Calculated properties

r2SCAN meta-GGA run on SrGaAl2Si (P-3m1), (11-20) surface, 8.4 Å film (remark: doubtful: it includes the strain energy of another functional's geometry) finished: surface energy = 0.87 J/m2
LAK run on ordered In₀.₅Ga₀.₅P(112̄0) (No. 156), thickness t = 6.0 Å (remark: doubtful: it includes the strain energy of another functional's geometry) finished: surface energy = 0.72 J/m2
DFT (PBE) run on wurtzite ZnO (P63mc), (10-10) surface, 8.4 Å film finished: surface energy = 1.05 J/m2
DFT (PBE) run on ordered Hf₀.₅Zr₀.₅C(112̄0) (No. 166), thickness t = 5.0 Å finished: surface energy = 3.49 J/m2
r2SCAN meta-GGA run on TiGeSi(001) (No. 15), thickness t = 8.6 Å (remark: doubtful: it includes the strain energy of another functional's geometry) finished: surface energy = 1.79 J/m2
MACE-MPA-0 (machine-learned potential) run on Pb2CGe (R3m), (11-20) surface, 6.2 Å film (remark: doubtful: the cells may differ in a second way, such as a distortion that only some of them made, so their differences needn't come from the stated change) finished: surface energy = -0.31 J/m2
PET-OMAD-S (machine-learned potential) run on VTaO₅(010) (No. 11), thickness t = 5.6 Å finished: surface energy = 0.56 J/m2
SevenNet-0+D3(BJ) (machine-learned potential) run on ordered AlAs₀.₅P₀.₅(112̄0) (No. 156), thickness t = 9.8 Å finished: surface energy = 0.90 J/m2
RPBE run on wurtzite InAs (P63mc), (10-10) surface, 11.3 Å film (remark: doubtful: it includes the strain energy of another functional's geometry) finished: surface energy = 0.30 J/m2 [experiment: InAs (F-43m): surface energy = 0.43 J/m² (single crystal, (110) face, indentation)]
PET-MAD-S 1.6 (machine-learned potential) run on Zn₂HgSeTe₂(112̄0) (No. 156), thickness t = 4.3 Å finished: surface energy = 0.20 J/m2
PET-OMat-S (machine-learned potential) run on Sn₂CuAu(112̄0) (No. 164), thickness t = 6.5 Å finished: surface energy = 0.68 J/m2
PET-OMAD-S (machine-learned potential) run on marcasite-type ruthenium diantimonide(100), thickness t = 12.0 Å finished: surface energy = 1.75 J/m2
revPBE run on AlGa₂AsSb₂(112̄0) (No. 156), thickness t = 6.5 Å (remark: doubtful: it includes the strain energy of another functional's geometry) finished: surface energy = 0.45 J/m2
MACE-MPA-0 (machine-learned potential) run on calcium diazenide (CaN₂) (No. 139), (100) surface, thickness t = 5.3 Å finished: surface energy = 0.45 J/m2
rigid-ion Morse (force field) run on high-temperature clinoenstatite (MgSiO3) (C2/c), (001) surface, 4.9 Å film finished: surface energy = 1.49 J/m2
r2SCAN meta-GGA run on ordered In₀.₅Ga₀.₅As(112̄0) (No. 156), thickness t = 4.1 Å finished: surface energy = 0.44 J/m2
DFT (PBEsol) run on Zr₂HfN₃(001) (No. 139), thickness t = 6.9 Å (remark: doubtful: it includes the strain energy of another functional's geometry) finished: surface energy = 1.67 J/m2
DFT-LDA run on ordered Hf₀.₅Ti₀.₅N(001) (No. 59), thickness t = 5.3 Å (remark: doubtful: it includes the strain energy of another functional's geometry) finished: surface energy = 2.92 J/m2
DFT (PBEsol) run on Al₂Zn(001) (No. 71), thickness t = 4.2 Å finished: surface energy = 1.09 J/m2
PET-OMat-S (machine-learned potential) run on FeB-type YNi (Pnma), (001) surface, 8.1 Å film finished: surface energy = 1.17 J/m2
MACE-MPA-0 (machine-learned potential) run on Ti2NCl (P-3m1), (10-10) surface, 10.5 Å film finished: surface energy = 0.67 J/m2
DFT (PBE) run on NbTaAsP(100) (No. 44), thickness t = 6.7 Å (remark: doubtful: it includes the strain energy of another functional's geometry) finished: surface energy = 2.38 J/m2
MACE-MPA-0+D3(BJ) (machine-learned potential) run on CsICl2 (R-3m), (10-10) surface, 5.4 Å film finished: surface energy = 0.18 J/m2
PET-OMat-S (machine-learned potential) run on TiHf₂C₃(010) (No. 65), thickness t = 13.5 Å finished: surface energy = 1.67 J/m2